First-principles data

Rh₂Ca₂As [C2/c] by r2SCAN -> volume 20.3 A^3/atom
BeCd₄Te₅ [I4̄] by evGW0 -> calculated electronic band gap 2.27 eV